aqueous cleavage of the Si-Si bond of Si(AsH2)(SiH3)(OH)-SiH3 (a cluster model of silicon with arsenic) by water, 3 further explicit waters, in pure water, direct path with no adduct by LC-ωPBE-D3(BJ)/SMD//B3LYP-D4 (remark: this method missed its lab check) -> Gibbs energy barrier at 25 °C (largest rise from the reactants or any minimum reached first) 122.4 kJ/mol, log10 of the Eyring rate per bond in s⁻¹ (25 °C, in pure water) -8.7